Calculated properties

Formula	Space group	Case	Functional	Result
α-quartz SiO2	P3221	Al on Si's site next to interstitial H, charge 0, C1 symmetry, local vibrational mode: the only one, mainly a stretch of O-H	DFT (r2SCAN)	anharmonic fundamental wavenumber without mode coupling 3316 cm-1; anharmonic v = 0 → 2 transition wavenumber 6417 cm-1; anharmonically corrected fundamental band position after H-to-D exchange 2456 cm-1; anharmonic isotopic frequency ratio ν_H/νD 1.351; (ν_anh − ν_harm)/ν_harm -5.7 %
zinc blende Si0.5Ge0.5	-	defect pair of the hydrogen interstitial and the hydrogen interstitial (H_i–H_i), an ordered alloy, charge 0, C2v symmetry, local vibrational mode: the highest of 4, mainly a stretch of H-H	DFT (r2SCAN)	anharmonic fundamental wavenumber without mode coupling 3561 cm-1; anharmonic v = 0 → 2 transition wavenumber 6768 cm-1; anharmonic v = 0 → 1 transition wavenumber on deuteration of both H sites 2590 cm-1; anharmonic isotopic frequency ratio ν_H/νD 1.375; (ν_anh − ν_harm)/ν_harm -8.6 %